First-principles data

N12 gives As3B2In3P2 (Cm) a density of states within about 0.4 eV of the Fermi level of 0.058 states/eV per atom.
HSE06 gives a neutral silicon vacancy (V_Si) (next to 3 Zn) in lanthanum copper zinc silicide La2CuZnSi2 (P-6m2) (cell size N_atoms = 24) a density of states within about 0.4 eV of the Fermi level of 0.603 states/eV per atom.